First-principles data

FeCoPd4 (space group P4/mmm, no. 123)
functional: DFT (PBEsol)
bulk modulus B: 202 GPa

Hf2CS (space group R3m)
functional: DFT (PBEsol)
bulk modulus B: 190 GPa

Sn4Bi2P (space group R-3m, no. 166)
functional: MACE-MPA-0 (machine-learned potential)
bulk modulus B: 35 GPa

CuInSe2 (space group C2)
functional: r²SCAN+D3(BJ)
bulk modulus B: 29 GPa
lab value: CuInSe2 (chalcopyrite, I-42d): bulk modulus 48 GPa

NbCoNi3Ag (space group R3m, no. 160)
functional: PET-OMat-S (machine-learned potential)
bulk modulus B: 177 GPa

MgLa3Y2 (space group P4/mmm)
functional: DFT (PBEsol)
bulk modulus B: 34 GPa

ScAgSnS3 (space group Cmcm)
functional: DFT (PBEsol)
bulk modulus B: 45 GPa

YZn3N3 (space group P63/mmc, no. 194)
functional: PET-OMat-S+D3(BJ) (machine-learned potential)
bulk modulus B: 151 GPa

Cs2AgCl7 (space group I4/mmm, no. 139)
functional: PET-OMat-S (machine-learned potential)
bulk modulus B: 11 GPa

Ta6Mo3W2Co (space group Immm, no. 71)
functional: DFT (PBEsol)
bulk modulus B: 250 GPa

Sc8AsP5S2 (space group Immm, no. 71)
functional: PET-OMAD-S (machine-learned potential)
bulk modulus B: 99 GPa

Nb2W2Mo (space group Fmm2, no. 42)
functional: DFT (PBEsol)
bulk modulus B: 251 GPa